Simulation summary

GW (G₀W₀@HSE06) gives GaAlN2 (space group Pmmn) (-3% biaxial strain in the (100) plane, other dimensions held) a calculated smallest direct gap of 4.511 eV.

r²SCAN predicts that ordered CdS0.25Se0.75 (space group R3m, no. 160) (biaxially strained by -1% in the (0001) plane) (remark: without LO-TO splitting) has a highest zone-center phonon of 277 cm-1.

WC predicts that Sr2YLaIr (space group P4/mmm) has a density of states within about 0.2 eV of the Fermi level of 1.033 states/eV per atom.

optB88-vdW gives InBr2Cl (space group P1) a volume of 30 Å³/atom.

HSE06 gives InRhHf4 (space group P4/mmm, no. 123) (biaxially strained by -1.2% in the (001) plane) a volume of 21 Å³/atom.

HSE06 gives AgVZr (space group P4/nmm, no. 129) a volume of 18 Å³/atom.

PET-OMat-S (machine-learned potential) predicts that MoHfC (space group P31m, no. 157) has a volume of 14 Å³/atom.

HISS gives Na2PbSnCl6 (space group R3) a calculated smallest direct gap of 4.654 eV.

SevenNet-0 (machine-learned potential) gives Ti5NbCN5 (space group P3m1) a volume of 10 Å³/atom.

r²SCAN gives ordered BeZnSe0.5S1.5 (space group C2, no. 5) (remark: without LO-TO splitting) a highest zone-center phonon of 548 cm-1.

PBEsol predicts that wurtzite ZnO (space group P63mc) (-2.4% biaxial strain in the (10-10) plane) has a lowest optical phonon at the zone centre (negative if imaginary) of 83.68 cm⁻¹.

PET-OMat-S (machine-learned potential) gives In3AlN3As (space group Pmm2) a formation energy of -0.1 eV/atom.

r²SCAN predicts that Sn2RbCsO3 (space group R-3m, no. 166) (at p = 6 GPa) (remark: doubtful) has a static dielectric constant of 9.

optB88-vdW gives Al4BAs5 (space group R3m, no. 160) a volume of 22 Å³/atom.

AM05 predicts that KBiS2 (potassium bismuth sulfide) (space group P-3m1, no. 164) has an onset of strong absorption (10 per μm) of 2.239 eV, a reflectance at 589 nm of 34.37 %, a refractive index at 589 nm of 3.818, an extinction coefficient at 589 nm of 0.236, a refractive index at 193 nm of 0.926 and an extinction coefficient at 193 nm of 1.058.

PBEsol predicts that W3V (space group P4/mmm, no. 123) has an elastic constant C13 of 195.7 GPa, an elastic constant C33 of 506.4 GPa, an elastic constant C44 of 126.5 GPa, a Drude plasma energy (mean over directions) of 6.740 eV, a Drude plasma energy (in the basal plane) of 6.672 eV and a Drude plasma energy (along c) of 6.874 eV.